First-principles data

r2SCAN molecular dynamics gives a recoiling O atom in InGaZnO4 (layered, Ga/Zn-ordered structure, axes b < a < c, bonded to 3 In and 1 Zn, 182-atom cell at 0 K, kicked about 3° off [-100], 30° from pointing at a bonded neighbour, on a line that passes 1.1 Å from the In atom 1.9 Å ahead, one trajectory after a recoil of 17.2 eV) (remark: may be off, as a trajectory didn't conserve energy well; may depend on the k-points and the cell's size) a potential energy over the perfect crystal's (at 3.12 fs) of 1.60 eV, a potential energy over the perfect crystal's (at 3.91 fs) of 2.69 eV, a potential energy over the perfect crystal's (at 5.5 fs) of 5.77 eV, a potential energy over the perfect crystal's (at 9.03 fs) of 8.90 eV, a potential energy over the perfect crystal's (at 12.33 fs) of 5.82 eV and a potential energy over the perfect crystal's (at 18.9 fs) of 8.18 eV.
r2SCAN molecular dynamics predicts that the Mo primary knock-on atom (PKA) in MoS<sub>2</sub> (2H phase, S coordination 6, 150 atoms, 0 K, r2SCAN+rVV10 a and c, Miller-Bravais recoil direction [1 -0.71 -0.29 -0.73], 24° from the nearest bond, impact parameter 1.0 Å relative to the S atom 2.2 Å ahead, one trajectory, recoil energy 20.6 eV) has a potential energy over the perfect crystal's (at 764.65 fs) of 11.59 eV.
RPBE on r2SCAN geometries gives the Te primary knock-on atom (PKA) in Sb<sub>2</sub>Te<sub>3</sub> (tetradymite structure, 6-fold coordinated by Sb, 140-atom supercell at 0 K, r2SCAN+rVV10 lattice constants, recoil ~3° from [11-20] and 45° from a bond direction, impact parameter 0.2 Å with the Te atom 4.3 Å ahead, single trajectory at 22.6 eV recoil energy) (remark: not checked against measurements) a potential energy over the perfect crystal's (at the trajectory's highest frame) of 13.93 eV.
r2SCAN molecular dynamics gives the N primary knock-on atom (PKA) in GaN (P6<sub>3</sub>mc) (B4 (wurtzite) structure, knock-on atom with 4 bonds to Ga, 192-atom box at 0 K, knock-on direction [0.19 0.81 -1 0.17], 14° from aiming at a first neighbour, Ga atom at forward distance 1.9 Å and lateral offset 0.5 Å, one simulation with 20.6 eV initial kinetic energy) a potential energy over the perfect crystal's (at 26.71 fs) of 11.49 eV, a potential energy over the perfect crystal's (at 39.01 fs) of 13.07 eV, a potential energy over the perfect crystal's (at 57.66 fs) of 15.24 eV, a potential energy over the perfect crystal's (at 88.88 fs) of 16.49 eV, a potential energy over the perfect crystal's (at 130.99 fs) of 14.80 eV and a potential energy over the perfect crystal's (at 197 fs) of 11.56 eV.
HSE06 on r2SCAN geometries gives a recoiling Hf atom in HfO2 (monoclinic baddeleyite structure, axes a < b < c, β = 99°, bonded to 7 O, 192-atom cell at 0 K, kicked about 3° off [010], 38° from pointing at a bonded neighbour, on a line that passes 1.3 Å from the O atom 1.6 Å ahead, one trajectory after a recoil of 42.8 eV) (remark: not checked against measurements) a potential energy over the perfect crystal's (at the trajectory's highest frame) of 29.54 eV.
r2SCAN molecular dynamics gives the Sb primary knock-on atom (PKA) in AlSb (F-43m) (primary knock-on atom with 4 bonds to Al, given 14.3 eV of kinetic energy along [0.32 -0.48 1], 26° from head-on with a bonded neighbor, aimed 1.2 Å wide of the Al atom 2.4 Å ahead, one 144-atom simulation at 0 K) a potential energy over the perfect crystal's (at 863.39 fs) of 8.03 eV and a potential energy over the perfect crystal's (at 1291.92 fs) of 6.86 eV.
r2SCAN molecular dynamics gives a recoiling F atom in AlF3 (α-AlF3 structure, bonded to 2 Al, 176-atom cell at 0 K, kicked about 3° off the line of one of its bonds, towards that neighbour, 3° from pointing at a bonded neighbour, 124° from the c axis, on a line that passes 0.1 Å from the Al atom 1.8 Å ahead, one trajectory after a recoil of 56.3 eV) (remark: the pseudopotentials are a few % off in the closest collision) a potential energy over the perfect crystal's (at 30.42 fs) of 29.05 eV, a potential energy over the perfect crystal's (at 45.33 fs) of 30.54 eV, a potential energy over the perfect crystal's (at 68.13 fs) of 37.44 eV, a potential energy over the perfect crystal's (at 102.16 fs) of 27.66 eV, a potential energy over the perfect crystal's (at 151.21 fs) of 24.94 eV and a potential energy over the perfect crystal's (at 227.48 fs) of 21.54 eV.
r2SCAN molecular dynamics predicts that the C primary knock-on atom (PKA) in SiC (P6<sub>3</sub>mc) (4H phase, one MD run in a 192-atom cell at 0 K, primary knock-on atom at one of the nonequivalent lattice sites with 4 silicon neighbours, launched with 97.2 eV roughly 3° from [000-1] and 3° from head-on with a bonded atom, its line of flight missing the silicon atom 1.9 Å ahead by 0.1 Å) has a potential energy over the perfect crystal's (at 271.62 fs) of 42.65 eV and a potential energy over the perfect crystal's (at 404.99 fs) of 33.24 eV.
PBEsol on r2SCAN geometries predicts that the W primary knock-on atom (PKA) in WS<sub>2</sub> (2H phase, S coordination 6, 150 atoms, 0 K, r2SCAN+rVV10 a and c, Miller-Bravais recoil direction [1 -0.71 -0.29 -0.73], 24° from the nearest bond, impact parameter 1.0 Å relative to the S atom 2.2 Å ahead, one trajectory, recoil energy 18.8 eV) (remark: not checked against measurements) has a potential energy over the perfect crystal's (at the trajectory's highest frame) of 14.99 eV.
r2SCAN molecular dynamics gives the Si primary knock-on atom (PKA) in SiO<sub>2</sub> (α-quartz phase, one run, 35.7 eV primary knock-on atom with 4 bonds to O, 180 atoms, T = 0 K, initial velocity along [-0.06 -0.94 1 0.29] at 48° to one of its bond vectors, aimed 1.2 Å off the O atom 1.1 Å ahead) a potential energy over the perfect crystal's (at 412.98 fs) of 17.18 eV.
r²SCAN predicts that the N primary knock-on atom (PKA) in BN (h-BN structure, bonded to 3 B, 192-atom cell, 0 K, r2SCAN+rVV10 lattice parameters, PKA direction [1 -0.55 -0.45 -0.43] in four-index notation, 45° off-bond, 0.6 Å impact parameter on the N atom 5.0 Å ahead, individual trajectory, recoil energy 24.8 eV) (remark: not checked against measurements) has a potential energy over the perfect crystal's (at the trajectory's highest frame) of 18.49 eV.
r2SCAN molecular dynamics predicts that the As primary knock-on atom (PKA) in AlAs (F-43m) (single 32.6 eV recoil event in a 144-atom cell at 0 K, 4-fold Al coordination, launched ~3° from [110] and 33° from the vector to a bonded neighbour, initial line of flight passing 0.2 Å from the As atom 4.0 Å ahead) has a potential energy over the perfect crystal's (at 6.18 fs) of 1.94 eV, a potential energy over the perfect crystal's (at 8.74 fs) of 3.82 eV, a potential energy over the perfect crystal's (at 12.78 fs) of 6.45 eV, a potential energy over the perfect crystal's (at 18.66 fs) of 6.36 eV, a potential energy over the perfect crystal's (at 26.61 fs) of 9.16 eV and a potential energy over the perfect crystal's (at 40.96 fs) of 13.11 eV.
r²SCAN gives a recoiling Si atom in Si2N2O (sinoite structure, axes c < b < a, bonded to 3 N and 1 O, 200-atom cell at 0 K, kicked about 3° off [-100], 15° from pointing at a bonded neighbour, on a line that passes 0.2 Å from the Si atom 3.1 Å ahead, one trajectory after a recoil of 27.1 eV) (remark: not checked against measurements) a potential energy over the perfect crystal's (at the trajectory's highest frame) of 21.45 eV.
r2SCAN molecular dynamics predicts that the As primary knock-on atom (PKA) in ordered In<sub>0.5</sub>Ga<sub>0.5</sub>As (CuAu-ordered zinc blende lattice, site with 2 Ga and 2 In neighbours, 144-atom simulation cell at 0 K, 10.9 eV recoil launched along [-1 0.89 0.53], 12° from the nearest bond direction, its line passing 0.5 Å from the Ga atom 2.4 Å in front, single trajectory) has a potential energy over the perfect crystal's (at 60.41 fs) of 4.45 eV, a potential energy over the perfect crystal's (at 92.69 fs) of 7.59 eV, a potential energy over the perfect crystal's (at 140.48 fs) of 6.92 eV, a potential energy over the perfect crystal's (at 199.79 fs) of 7.86 eV, a potential energy over the perfect crystal's (at 304.79 fs) of 7.41 eV and a potential energy over the perfect crystal's (at 454.79 fs) of 7.15 eV.